First-principles data

## Cr₅C₂ (C2/c)
DFT (r2SCAN) results
slope of ln(magnetic moment) vs. ln(volume): 6.97
K: 163 GPa

## RbSF₅ (Pnma)
DFT (r2SCAN) results
electron effective mass along the a axis: 1.1 m0
electron effective mass along b: 1.6 m0
electron effective mass along the c axis: 2.2 m0

## Ag₂Zn₂F₇ (P1̄)
DFT (r2SCAN) results
C11: 56.5 GPa
C12: 23.0 GPa
C13: 9.1 GPa
C22: 82.5 GPa
C23: 30.5 GPa
C33: 45.2 GPa

## MgRu5Ga6 (Immm)
DFT (r2SCAN) results
ρ × λ (worst axis): 31.7 ×10⁻¹⁶ Ω m²